When In₂Ga₂N₃As (No. 25) (+3.6% (010) biaxial strain) is calculated with DFT (LDA), the density of states within about 0.2 eV of the Fermi level is 0.183 states/eV per atom, the energy relative to the unstrained cell is 26.45 meV/atom and the mean in-plane stress, positive in tension is 6.400 GPa.